Calculated properties

DFT-PBEsol run on TiNbC2 [I41/amd] finished: resistivity ρ at 300 K = 17 μΩ·cm